Simulation summary

compound, symmetry, system, theory, remark, result, experimental value
AgSbS2, #62, -, r2SCAN+rVV10, -, vibrational entropy (50 K) 30.4 J/(mol K); vibrational entropy (100 K) 66.4 J/(mol K); vibrational entropy (200 K) 120.0 J/(mol K); vibrational entropy (298 K) 156.4 J/(mol K); vibrational entropy (600 K) 224.0 J/(mol K); vibrational entropy (1000 K) 274.4 J/(mol K), "AgSbS2 (phase not stated): standard entropy 175.1 J/(mol K) (298 K, EMF)"
Pd9PtCu2, #123, -, r2SCAN with spin–orbit coupling, -, "orbital moments (spins along c, Pt) 0.113 μB; orbital moments (spins along [110], Pt) 0.214 μB; orbital moments (spins along [110], Cu) 0.006 μB", -
CuZn2AlS4, #121, -, GW (G₀W₀@r2SCAN), -, calculated band gap 3.31 eV, -
Sr2Ca2Bi2O, #139, negative charge carriers (e⁻), HSE06 with spin–orbit coupling, -, highest power factor over relaxation time (600 K) 6.7 ×10¹⁰ W/(m K² s), -
BaGaSnH, #156, hydrogen interstitial, HSE, further charges may be stable, transition level above valence band (+1/-1) 0.72 eV; transition level below conduction band (+1/-1) 0.10 eV, -
Y6Ge3S14, P3, -, HSE06 with spin–orbit coupling, -, "undoped Seebeck coefficient (a, 900 K) -179 μV/K; undoped Seebeck coefficient (c, 900 K) -1165 μV/K", -
Ca2MgO3, #164, cobalt-for-magnesium substitution, r2SCAN with HSE06 band edges, -, unpaired electrons (charge +3) 2, -
filled skutterudite ThOs4As12, -, evaluated at temperature T = 300 K, r²SCAN, -, lattice thermal conductivity 5.1 W/(m K); lattice thermal conductivity in 100 nm grains 3.5 W/(m K); lattice thermal diffusivity 2.4 mm²/s, -